According to r2SCAN+U, orthorhombic Rb2Cr2O9As2 (Pnma) has a total magnetic moment per atom of 0.10 μB per atom.